Calculated properties

At the HSE03 level, RbCaH3 (space group Pm-3m) (+2.4% biaxial strain in the (001) plane, other dimensions held) shows a calculated smallest direct gap of 4.217 eV, an energy relative to the unstrained cell of 4.289 meV/atom and a mean in-plane stress, positive in tension of 1.388 GPa.